First-principles data

Electrons as charge carriers in zirconium fluoride (P2_1/c) was studied in r2SCAN + SOC, where its Seebeck coefficient at 900 K (doping 1e+18 per cm³) equals -770 μV/K, its Seebeck coefficient at 900 K (doping 1e+19 per cm³) equals -571 μV/K, its Seebeck coefficient at 900 K (doping 1e+20 per cm³) equals -373 μV/K and its Seebeck coefficient at 900 K (doping 1e+21 per cm³) equals -180 μV/K.
thallium(III) iodate (R-3) was studied in r2SCAN+rVV10 and r2SCAN, where its electron Frohlich coupling equals 4.02, its electron polaron binding equals 156 meV, its electron polaron mass equals 4.1 m_e and its mean longitudinal polar phonon equals 37 meV.
Electrons as charge carriers in barium trimolybdate (P2_1/c) was studied in HSE06 + SOC, where its highest power factor over relaxation time (300 K) equals 11 ×10¹⁰ W/(m K² s), its highest power factor over relaxation time (600 K) equals 19 ×10¹⁰ W/(m K² s) and its highest power factor over relaxation time (900 K) equals 22 ×10¹⁰ W/(m K² s).
Within r²SCAN, LaHfTaO6 (P-31c) is found to have an electronic permittivity of 4.12, an ionic permittivity of 20.5, a refractive index of 2.03, a birefringence of 0.157, a reflectance below the gap of 0.115 and an electronic polarisability of 15.7 Å³ per formula unit.
FeP3O11 (C2/c) (absolute temperature 600 K) was studied in r2SCAN+U, where its lattice thermal conductivity (a) equals 2.0 W/(m K), its lattice thermal conductivity (b) equals 0.89 W/(m K) and its lattice thermal conductivity (c) equals 1.5 W/(m K).
Cd4SeS3 (Pmn21) was studied in r2SCAN+rVV10, where its isochoric specific heat at 298 K equals 0.299 J/(g K).
TaNbO5 (Cc) was studied in r²SCAN, where its elastic constant (C11) equals 252 GPa, its elastic constant (C12) equals 111 GPa, its elastic constant (C13) equals 109 GPa, its elastic constant (C22) equals 205 GPa, its elastic constant (C23) equals 55.7 GPa and its elastic constant (C33) equals 165 GPa.
Within HSE06 + SOC, electrons as charge carriers in magnesium tin nitride (I-42d) is found to have a Seebeck coefficient at 900 K (doping 1e+18 per cm³) of -427 μV/K, a Seebeck coefficient at 900 K (doping 1e+19 per cm³) of -236 μV/K and a Seebeck coefficient at 900 K (doping 1e+20 per cm³) of -86 μV/K.
Within r2SCAN + SOC, holes in the valence band of Ag5AuF6 (C2/m) (remark: The undoped crystal's own electrons and holes change the coefficient by 10 μV/K or more up to 10¹⁸ per cm³ at 600 K and up to 10²⁰ at 900 K, and the second set's often at heavier doping and lower temperature too. Those values, of which some even have their sign reversed, hang on the gap, and on giving electrons and holes the same relaxation time. r2SCAN usually makes a gap too narrow. HSE06 gives these bands a gap of 1.76 eV) is found to have a Seebeck coefficient at 900 K (doping 1e+18 per cm³) of -225 μV/K, a Seebeck coefficient at 900 K (doping 1e+19 per cm³) of 70 μV/K, a Seebeck coefficient at 900 K (doping 1e+20 per cm³) of 400 μV/K and a Seebeck coefficient at 900 K (doping 1e+21 per cm³) of 221 μV/K.
Within r²SCAN, Mg2AlTaN4 (Pmn2_1) is found to have a highest polar longitudinal frequency of 875 cm-1.
Within r²SCAN, Ag2InAlTe4 (I-4) is found to have a rms displacement along one axis (Al, 0 K) of 5.5 pm, a rms displacement along one axis (Al, 300 K) of 12.2 pm, a rms displacement along one axis (Ag, 0 K) of 5.4 pm, a rms displacement along one axis (Ag, 300 K) of 18.1 pm, a rms displacement along one axis (In, 0 K) of 4.4 pm and a rms displacement along one axis (In, 300 K) of 13.1 pm.
Within HSE06 + SOC, electrons in InAlP2 (I-42d) is found to have a Seebeck coefficient at 600 K (doping 1e+18 per cm³) of -529 μV/K, a Seebeck coefficient at 600 K (doping 1e+19 per cm³) of -337 μV/K, a Seebeck coefficient at 600 K (doping 1e+20 per cm³) of -181 μV/K and a Seebeck coefficient at 600 K (doping 1e+21 per cm³) of -73 μV/K.